DFT results

* Fe5Co3Pt2 (P4/mmm, #123): PET-OMat-S (machine-learned potential) bulk modulus K 191 GPa
* MoZr2TiSi8 (Amm2, #38): PET-OMAD-S (machine-learned potential) bulk modulus K 141 GPa
* Lu2CdS4 thiospinel: DFT (PBEsol) bulk modulus K 74 GPa
* CdZnS2 (P3m1, #156): DFT (PBE) bulk modulus K 59 GPa